Simulation summary

Task: estimate the HSE12s result for the Sc4PtNi3 (11-20) surface (R-3m) (thickness t = 8.9 Å) (remark: doubtful).
Answer: DOS within ~0.2 eV of E_F 0.425 states/eV per atom

Task: estimate the SCAN result for substitutional Sb on the Al site in Mn2CoAl (F-43m) (25% Sb doping).
Answer: net spin magnetisation per cell 34 Bohr magnetons and largest local spin magnetic moment μ_spin 3.679 Bohr magnetons

Q: What does LDA give for a thin film exposing the (001) face of HfTaSi (ca. 7 Å thick, in the ordered crystal's own setting, outermost Hf sites occupied by Zr)?
A: The DOS within ~0.2 eV of E_F is 0.682 states/eV per atom.

Q: What does HSE06 give for the Sr3Ti2O6 (101) surface (I4/mmm) (thickness t = 3.8 Å)?
A: The vacuum work function is 2.72 eV.